DFT results

- Bi1 In1 Pt2 Ti2 (I-42d, #122): GGA-PBEsol E_f -0.6 eV/atom
- Y3Pd12Bi (P4/mmm), neutral Pd vacancy (site 5 of 5), 32-atom cell, from the pure elements: PET-OMat-S (machine-learned potential) E_form 1.1 eV